K4NaCl5 (Immm), at 4 GPa; SevenNet-0 (machine-learned potential); enthalpy relative to the I4/m structure: 0.080 meV/atom